Simulation summary

Calculations on an isolated Cu adatom on W(110) with 25% Ir in the top layer with RPBE (remark: not checked against measurements; the added element's arrangement is assumed) yield a minimum activation energy for surface diffusion by hopping of 0.292 eV.
Calculations on a single Co adatom on Cu(111) with RPBE (remark: the same calculation in r2SCAN+rVV10 missed its lab check on barriers) yield a minimum activation energy for surface diffusion by hopping of 0.042 eV.
With r²SCAN+rVV10, we obtain for Ru/TiN(111) (single adatom, 1 ML NH adsorbed at next-layer N sites) (remark: this method missed its lab check on barriers; the search for paths was incomplete; the adatom is metastable, as it's lower once it enters or rearranges the surface; it may sink or react before it hops; it has partly or wholly broken a bond of the surface; an idealized termination) a minimum activation energy for surface diffusion by hopping of 1.567 eV.
With RPBE, we obtain for one Mo ad-atom on Mo(110) covered by 1.0 ML of pseudomorphic W (remark: not checked against measurements; the added element's arrangement is assumed) a minimum activation energy for surface diffusion by hopping of 0.738 eV.
Calculations on a single Cu adatom on Ta(110) with In in a quarter of its top layer with RPBE (remark: not checked against measurements; the added element's arrangement is assumed) yield a minimum activation energy for surface diffusion by hopping of 0.699 eV.
Calculations on a single Ru adatom on Ru(0001) with a 3:1 Ru:Mo mixed surface layer with r²SCAN+rVV10 (remark: not checked against measurements; the added element's arrangement is assumed) yield a minimum activation energy for surface diffusion by hopping of 0.470 eV.
With PBEsol, we obtain for a single Mo adatom on one layer of pseudomorphic Co on Rh(111) (remark: not checked against measurements; the adatom is metastable, as it's lower once it enters or rearranges the surface; it's partly embedded in the top layer; the added element's arrangement is assumed) a minimum activation energy for surface diffusion by hopping of 0.641 eV and an E<sub>a</sub> (exchange mechanism, adatom with surface atom) of 0.496 eV.
With HSE06//r²SCAN+rVV10, we obtain for a single Mo adatom on monolayer MoS2 under 1.5% of biaxial tension (remark: the same calculation in r2SCAN+rVV10 missed its lab check on barriers; the adatom is metastable, as it's lower once it enters or rearranges the surface; assumes that the spin changes freely along the path) a minimum activation energy for surface diffusion by hopping of 0.274 eV.